DFT results

When substitutional F at the O site in low-density amorphous InGaZnO4 (ρ = 5.53 g/cm³) (O site with Ga–O = 1.86 Å, Zn–O = 1.96 Å and In–O = 2.11 Å before defect formation) is calculated with HISS (remark: a learned potential made the glass; not checked against measurements; one site in one model; includes a lasting rearrangement of the glass), the E_c − ε(+/−) is -0.08 eV.